Calculated properties

PBEsol run on CaMoMnP₂ (No. 119), keeping the CaCrMnP₂ lattice finished: magnetic moment per atom = 0.46 μB/atom
rSCAN run on manganese aluminum (No. 221), +1% equibiaxial strain in (110) finished: magnetic moment per atom = 1.60 μB/atom
LDA run on VPtS₄ (No. 8), spin spiral, turn angle 120° finished: magnetic moment per atom = 0.00 μB/atom
HSE06 run on caesium hexafluoromanganate(IV) (No. 164), +2% equibiaxial strain in (0001) finished: magnetic moment per atom = 0.33 μB/atom
LDA run on ScCo2 (Fd-3m), on the lattice of UCo2 finished: magnetic moment per atom = 0.00 μB/atom
PBEsol run on AgCo₄ (No. 87), -3% equibiaxial strain in (001) finished: magnetic moment per atom = 1.30 μB/atom
LDA run on MnRh₂Ga₄ (No. 123) finished: magnetic moment per atom = 0.00 μB/atom
r2SCAN run on Cr₂TiW₂N₅ (No. 156), +2% equibiaxial strain in (0001) finished: magnetic moment per atom = 0.27 μB/atom